First-principles data

| Formula | Method | Remark | low-frequency dielectric constant |
|---|---|---|---|
| glassy antimony-selenium-sulfur (5 at.% Sb, 11 at.% Se and 84 at.% S) | r2SCAN | a learned potential made the glass | 6.09 |